DFT results

isolated Ni adatom on TiN(111) with O adsorbed at full coverage on the would-be N sites of the next layer; r2SCAN+rVV10 (remark: this method missed its lab check on barriers; an idealized termination); ΔE_hop, easy direction 0.253 eV
diamond (C), Al–B complex (Al_C–B_C), charge -1, spin 1/2, about C3v symmetry, nucleus: C with 4 C at 1.52 to 1.54 Å, 3.68 Å from the atom with the most spin, mean of 3 alike; PBEsol on HSE06 geometries; isotropic ¹³C hyperfine coupling constant 13.4 MHz; dipolar part of the ¹³C hyperfine interaction, (A∥ − A_iso)/2 1.78 MHz; atomic spin population (Voronoi partitioning) 0.014 electrons
amorphous 10:1:1 indium-gallium-zinc oxide, O atom (bonded to 4 In; 3.29 Å from the defect) at interstitial H (charge +1; as a hydroxyl; nearest metals Zn at 2.5 Å, In at 2.8 Å, In at 2.9 Å, In at 2.9 Å and In at 3.0 Å); r²SCAN (remark: such values missed their lab check; a learned potential made the glass; the sign means little, as η is near 1); oxygen-17 quadrupolar coupling C_Q -1.42 MHz; EFG asymmetry parameter η 0.95
a-In-Ga-O (cation ratio In:Ga = 2:1), metal with the most spin at an O vacancy holding one H (charge 0; with one electron trapped on metals); HSE06 on r2SCAN geometries (remark: not checked against measurements; a learned potential made the glass; this method's Ga and In couplings were 30 to 70% too small in two measured radicals; the isotropic part lacks core polarization; such forms are almost never the stable ones; most sites may ionize in a larger cell; some sites aren't minima in HSE06; some sites have a separate and much higher structure than the next lower charge's); A_iso for ¹¹⁵In (mean, 5 In sites) 4382 MHz; isotropic ¹¹⁵In HFCC (minimum over 5 sites with In as that atom) 3270 MHz; ¹¹⁵In contact hyperfine constant (max over sites where that atom is In, N = 5) 5544 MHz; 1σ dispersion of A_iso(¹¹⁵In) among 5 sites where that is In 1032 MHz
interstitial N2 in an amorphous In–Ga–Zn oxide with atomic ratio In:Ga:Zn = 3:2:1, sites beside voids, averaged; r2SCAN + transition-state theory (remark: a learned potential made the glass; not checked against measurements; a lower hop is often missed; one hop doesn't show how mobile it is); log10 k for the minimum-barrier hop of N2 to a new site (k in s⁻¹), q = 0, at 100 °C -8.9; log10 k for the minimum-barrier hop of N2 to a new site (k in s⁻¹), q = 0, at 250 °C -2.9; log10 k for the minimum-barrier hop of N2 to a new site (k in s⁻¹), q = 0, at 400 °C 0.4
bixbyite In2O3 (Ia-3), Zn on In's site next to a vacancy of In, on the In site with 6 O neighbours at a mean 2.18 Å and the In site with 6 O neighbours at a mean 2.19 Å, net spin 2 μB at charge 0 and 1 μB at charge -1; HSE06 (remark: the carrier changes its orbital on the way; from an extrapolated curve; such barriers missed their lab check, and real ones can be far lower); Marcus electron-capture barrier, q = 0 0.07 eV
elementary step MoO2F2* → MoOF2* + O* on C2H5-covered Mo(110) with 3.6 preadsorbed C2H5 per nm², supercell area of 1.12 nm²; harmonic transition-state theory on rev-vdW-DF2 (remark: this method missed its lab check on clean surfaces' barriers; the layer rearranges into a higher form than its reference, and a lower one may exist; may be too fast, as any rise to the separated fragments isn't counted); log10(kf/s⁻¹) at 200 °C 10.0; log10(kf/s⁻¹) at 300 °C 10.5; log10(kf/s⁻¹) at 400 °C 10.9; log10(sr) at 300 °C, with sr the reactive sticking coefficient without blocking by the layer 0.0
zinc-blende AlSb, Br at the Sb position; r2SCAN+rVV10; net atomic charge of Br from Bader analysis, defect charge state +2 -0.85 e; net atomic charge of Br from Bader analysis, defect charge state 0 -0.91 e
polar orthorhombic ZrO2 (space group Pca2_1) with 6.25% of the cations replaced by La and 3.12% of the anions replaced by Cl, cell and ions relaxed to zero stress, single Zr30La2O62Cl2 SQS cell, single-domain state, 1 along the long axis, 3 along P measured from the fluorite phase; LDA (remark: not checked against measurements); piezoelectric modulus d33 -5.0 pm/V; piezoelectric modulus d31 -0.9 pm/V; piezoelectric modulus d32 -3.1 pm/V; piezoelectric modulus d15 -2.1 pm/V; piezoelectric modulus d24 8.5 pm/V; thin-film piezoelectric coefficient d33,f along c, substrate-clamped -6.44 pm/V
a-In-Zn-O (cation ratio In:Zn = 2:1), O atom (bonded to 2 In and 2 Zn; 3.42 Å from the defect) at interstitial H (charge -1; as a hydroxyl; nearest metals Zn at 2.4 Å, In at 2.6 Å, In at 2.7 Å, Zn at 2.8 Å and In at 2.9 Å); r²SCAN (remark: such values missed their lab check; a learned potential made the glass; it may ionize in a larger cell; metals trap two of the electrons, and in HSE06 such forms are almost never as stable as charge +1; includes a lasting rearrangement of the glass); oxygen-17 quadrupolar coupling C_Q -1.49 MHz; EFG asymmetry parameter η 0.47
cubic Y2O3 (Ia-3), Hf on Y's site next to interstitial O, in its lowest form at each charge; HSE06 (remark: the supercell may bias an open shell's anisotropy; unreliable, as a carrier is only weakly bound; not checked against measurements); lowest (most negative or least positive) strain derivative of the formation energy among defect orientations, (001) biaxial tension, charge state -2, Fermi level at the valence band maximum -40 meV/%; (dE_f/dε_∥)_max over orientations, (001) biaxial strain, tension positive, q = -2, EF = E_VBM -37 meV/%; minimum ∂E_form/∂ε over orientations, uniaxial tension along [110] with lateral relaxation, charge state -2, Fermi level at Ev -33 meV/%; strain coefficient of the formation energy (tension positive) for uniaxial loading along [110] with free lateral relaxation, most positive over orientations, charge -2, Fermi level at EV 1 meV/%
Si3H8 adsorbed on Ni/Si-terminated NiSi(111) precovered with 1.9 acac per nm², 1.54 nm² cell, acac: acetylacetonate; r2SCAN+rVV10//rev-vdW-DF2 (remark: the same calculation in rev-vdW-DF2 missed its lab check on clean surfaces; an adsorbed state may be short-lived); Ead (negative = bound) -0.54 eV